First-principles data

Q: What does DFT (r2SCAN) give for DyCuSn (P63/mmc, hexagonal)?
A: The reflectance at 450 nm is 33 %, the reflectance at 550 nm is 46 %, the reflectance at 633 nm is 60 % and the reflectance at 650 nm is 62 %.

Q: What does r2SCAN+rVV10 give for La2InBi5 (Cmmm, orthorhombic)?
A: The reflectance at 450 nm is 63 %, the reflectance at 550 nm is 65 %, the reflectance at 633 nm is 65 % and the reflectance at 650 nm is 65 %.

Q: What does DFT (r2SCAN) give for LaYCu2Ge2 (P-3m1, trigonal)?
A: The reflectance at 450 nm is 36 %, the reflectance at 550 nm is 43 %, the reflectance at 633 nm is 53 % and the reflectance at 650 nm is 55 %.

Task: estimate the DFT (r2SCAN) result for ordered LaZn2Ge0.5Si1.5 (P-4m2, tetragonal).
Answer: reflectance at 450 nm 58 %, reflectance at 550 nm 58 %, reflectance at 633 nm 59 % and reflectance at 650 nm 59 %

Task: estimate the DFT (r2SCAN) result for SrNbO3 (P4/mbm, tetragonal).
Answer: reflectance at 450 nm 4 %, reflectance at 550 nm 20 %, reflectance at 633 nm 81 % and reflectance at 650 nm 83 %

Q: What does DFT (r2SCAN) give for LaRh2GaSi (P4/nmm, tetragonal)?
A: The reflectance at 450 nm is 49 %, the reflectance at 550 nm is 47 %, the reflectance at 633 nm is 50 % and the reflectance at 650 nm is 51 %.

Task: estimate the DFT (r2SCAN) result for CuAsTe (C2/m, monoclinic).
Answer: reflectance at 450 nm 43 %, reflectance at 550 nm 47 %, reflectance at 633 nm 50 % and reflectance at 650 nm 51 %

Q: What does DFT (r2SCAN) give for La2AgAu3 (Imm2, orthorhombic)?
A: The reflectance at 450 nm is 47 %, the reflectance at 550 nm is 53 %, the reflectance at 633 nm is 53 % and the reflectance at 650 nm is 54 %.